{"formula": "amorphous form of InGaZnO4", "case": "O atom (bonded to 3 In and 1 Ga; 3.58 Å from the defect) at an O vacancy holding one H (charge -1; as H on metal; the missing O was bonded to 3 In and 1 Ga; nearest metals In at 2.1 Å, In at 2.3 Å, Ga at 2.4 Å, In at 2.6 Å and Ga at 3.7 Å)", "xc": "HSE06 on r2SCAN geometries", "remark": "such values missed their lab check; a learned potential made the glass; metals trap two of the electrons, and in HSE06 such forms are almost never as stable as charge +1", "quadrupole coupling C_Q of ¹⁷O [MHz]": -2.10}